amorphous SiO2 layer between (0001)-oriented ruthenium electrodes with an additional 1.1 oxygen atoms per square nanometre, Si atom (bonded to 3 O at 1.63 to 1.67 Å and 1 Si at 2.49 Å; 1.3 Å from the defect's centre; 4.4 Å into the amorphous SiO2 from the electrode's outer plane) at an O vacancy (3.8 Å into the amorphous SiO2 from the electrode's outer plane) in a stack | r²SCAN ΔSCF (remark: atoms' shifts narrowly missed their lab check; one small model of the interface; the shift's zero is unsure by a few tenths of an eV; the frozen core made Si's shifts 12% too large in test molecules) | Si 2p BE shift (reference: mean peak position in defect-free amorphous SiO2, 3–5.5 Å from the metal): -1.06 eV
bare W(110), ordered monolayer of the phosphonic acid C8H19O3P (R-PO(OH)2 → RPO3* + H2, R = octyl) | r²SCAN+rVV10 on rev-vdW-DF2 geometries (remark: this kind of calculation missed its lab check) | packing density with the lowest energy per molecule among 3.54, 4.04 and 4.72: 4.72 molecules/nm²
YZnAl (space group P63/mmc), r2SCAN structure | LAK + Boltzmann transport with a constant mean free path (remark: not checked against measurements) | transverse orbital magnetoresistance ratio averaged over three axes for field times mean free path of 100 T nm: 2.7 % | transverse orbital magnetoresistance ratio averaged over three axes for field times mean free path of 1000 T nm: 61 % | orbital magnetoresistance with field parallel to current (average of three axes, B times mean free path = 100 T nm): 1.2 % | orbital magnetoresistance with field parallel to current (average of three axes, B times mean free path = 1000 T nm): 23 %
pair of neutral Li and Lu atoms in vacuum, lowest electronic state found, the interaction energy over the bare nuclei's repulsion | scalar-relativistic r²SCAN (remark: not checked against measurements) | screening function Φ(R = 1.5 Å): 0.00223 | screening function Φ(R = 1.6 Å): 0.00166 | screening function Φ(R = 1.8 Å): 0.000886 | screening function Φ(R = 2 Å): 0.000365 | screening function Φ(R = 2.2 Å): 1.63e-05 | screening function Φ(R = 2.4 Å): -0.000186
the gas-phase reaction NiHI → Ni + HI | r²SCAN-D4//PBE0-D3(BJ) (remark: not checked against measurements; the saddle lies below the separated products; the program warned about an electronic state) | one-step activation enthalpy at 298 K: 166.1 kJ/mol
(0001)-cut slab of B4 (wurtzite, P63mc) ZnO with 4 cationic layers and vacuum on both sides, bare, faces named by its polarization as cut | one-shot HSE06 on r²SCAN+rVV10 orbitals and geometries (remark: not checked against measurements; the film left that phase as it relaxed, and what it became depends on the search) | slab energy in excess of the bulk crystal divided by the total area of both surfaces: 1.163 J/m2 | E − E_bulk(wurtzite, P63mc): 328.2 meV per cation
Y3Ni4B4C3 (space group I4/mmm), r2SCAN structure | r²SCAN + Boltzmann transport with a constant mean free path (remark: this method missed its lab check) | Hall carrier concentration nH at 295 K (from the magnitude of the mean RH): 0.982 ×10²² cm⁻³ | Hall mobility at 295 K divided by the mean free path in nm: 3.12 cm2/V·s
Mg-Si co-doped wurtzite Al0.67Sc0.33N with 4.17% Mg and 4.17% Si on the cation sites, stress-free, one quasi-random Al28Sc16Si2Mg2N48 cell | r²SCAN+rVV10 (remark: this method missed its lab check) | in-plane optical dielectric constant (perpendicular to c): 4.97 | extraordinary component of the high-frequency dielectric tensor, E ∥ c: 5.21